Calculated properties

DFT-r2SCAN run on BeGeN2 (Pna21) finished: elastic constant (C11) = 443 GPa, elastic constant (C12) = 114 GPa, elastic constant (C13) = 76.5 GPa, elastic constant (C22) = 427 GPa, elastic constant (C23) = 71.6 GPa, elastic constant (C33) = 481 GPa
DFT-r2SCAN run on YScMg (I4mm) finished: states at the Fermi level per eV per atom of its element (Y 4d) = 0.78, states at the Fermi level per eV per atom of its element (Sc 3d) = 0.75
DFT-r2SCAN run on CaS (P63/mmc) finished: field gradient Vzz (Ca) = -0.50 ×10²¹ V/m², field gradient's asymmetry (Ca) = 0.00, quadrupole coupling size (Ca) = 0.494 MHz, highest NQR line (Ca) = 0.106 MHz, field gradient Vzz (S) = 1.18 ×10²¹ V/m², field gradient's asymmetry (S) = 0.00
r²SCAN+rVV10 run on SrMgN (Cmcm) finished: mean Bader basin volume (Sr) = 37.2 Å³, mean Bader basin volume (Mg) = 5.8 Å³, mean Bader basin volume (N) = 24.0 Å³
DFT-r2SCAN run on Li4OsO5 (I4/m) finished: net magnetic moment = 0.00 μB per atom
r²SCAN+rVV10 run on GaPoCl (Pnnm) finished: mean Bader basin volume (Ga) = 17.9 Å³, mean Bader basin volume (Po) = 39.8 Å³, mean Bader basin volume (Cl) = 31.6 Å³
DFT-r2SCAN run on Ba2RuO5(OH) (Cm) finished: energy above hull = 29 meV/atom, cohesive energy = 4.86 eV/atom, density = 5.50 g/cm³
DFT-r2SCAN run on LaRuRh2Ga4 (R-3m) finished: shear modulus = 61.3 GPa, Young's modulus = 158 GPa, Poisson ratio = 0.29, density = 8.70 g/cm³, hydrostatic bulk modulus = 122 GPa, universal anisotropy index = 0.90
r²SCAN+rVV10 run on FrAuBr2Cl (I4/mmm) finished: distance to the next valence band = 0.83 eV
DFT-r2SCAN run on Sc3TiNi4 (P4/mmm) finished: wavelength (dip in reflectance) = 570 nm, reflectance (dip in reflectance) = 34 %
r²SCAN+rVV10 run on ZrSnBr6 (C2/m) finished: energy above hull = 30 meV/atom, cohesive energy = 3.56 eV/atom, density = 4.38 g/cm³, formation energy with spin-orbit coupling = -1.265 eV/atom
DFT-HSE06 run on Ga2AlCrSe6 (C2/c) finished: theoretical least direct gap = 1.58 eV
DFT-r2SCAN run on BaSr2GaO4F (I4/mcm) finished: elastic constant (C11) = 158 GPa, elastic constant (C12) = 57.7 GPa, elastic constant (C13) = 60.4 GPa, elastic constant (C33) = 197 GPa, elastic constant (C44) = 63.8 GPa, elastic constant (C66) = 54.2 GPa
DFT-r2SCAN run on Zr3RhPt2ZnIn2 (Amm2) finished: volume = 18.6 Å³ per atom
DFT-r2SCAN run on Y3Sc4Ir4 (Immm) finished: shear modulus = 32.6 GPa, Young's modulus = 89.1 GPa, Poisson ratio = 0.36, density = 8.58 g/cm³, hydrostatic bulk modulus = 109 GPa, universal anisotropy index = 0.55
r²SCAN+rVV10 run on ordered TlOBr0.5Cl0.5 (Pmm2) finished: mean electron effective mass = 0.25 electron masses
r²SCAN+rVV10 run on Ba2Ag2Br (R-3m) finished: colour CIELAB (L*) = 73, colour CIELAB (a*) = -2, colour CIELAB (b*) = 12, colour CIELAB (C*) = 13
r²SCAN+U run on CaCrO(PO4) (C2/c) finished: gap slope with pressure = 17.4 meV/GPa, theoretical gap slope with log volume = -2.18 eV, theoretical least direct gap slope with log volume = -1.90 eV, log moment slope with log volume = 0.14, hydrostatic bulk modulus = 125 GPa
DFT-r2SCAN run on Ni5Ga6 (Immm) finished: width of hyperbolic range = 0.00 eV, mean interband ε2 from 800 to 2500 nm = 38
DFT-r2SCAN run on Rb2Ca(SeO3)2 (R-3m) finished: mean Bader basin volume (Rb) = 24.6 Å³, mean Bader basin volume (Ca) = 11.9 Å³, mean Bader basin volume (Se) = 15.7 Å³, mean Bader basin volume (O) = 16.9 Å³
r²SCAN+rVV10 shifted to the HSE06 gap run on MgSnGe2Cl8 (P-1) finished: onset of direct absorption at 1 per μm = 3.84 eV, theoretical onset above band gap = 0.21 eV, onset of direct absorption at 10 per μm = 4.05 eV, direct absorption at 589 nm = 0.00 per μm, efficiency of an ideal solar cell 0.5 μm thick by direct absorption = 0.2 %
DFT-HSE06 run on Ni2Mn3Cr(PO4)6 (P1) finished: theoretical least direct gap = 2.11 eV
DFT-r2SCAN run on HgCd2NpO6 (R3) finished: energy above hull = 68 meV/atom, cohesive energy = 4.16 eV/atom, density = 8.85 g/cm³, formation energy with spin-orbit coupling = -1.783 eV/atom
DFT-r2SCAN run on KZnPd2F8 (P-1) finished: electron density of states mass = 3.4 m_e, effective density of conduction states at 300 K = 1.5e+20 per cm³, distance to the next conduction band of its spin = 1.54 eV, distance to the conduction bottom of the other spin = 1.35 eV, hole mass = 4.5 m_e, hole density of states mass = 5.5 m_e